orthorhombic Ga2Al2Sb3As in Fmm2, no. 42
functional: PET-MAD-S 1.6 (machine-learned potential)
bulk modulus B: 54 GPa

cubic Rb2SnI6 in Fm-3m, no. 225
functional: PET-OMat-S (machine-learned potential)
bulk modulus B: 7 GPa

tetragonal AlNi in P4/mmm, no. 123
functional: EAM (force field)
bulk modulus B: 162 GPa
experiment: AlNi (Pm-3m): bulk modulus = 166 GPa

monoclinic Ge4S2SeTe in Pm, no. 6
functional: rVV10
bulk modulus B: 28 GPa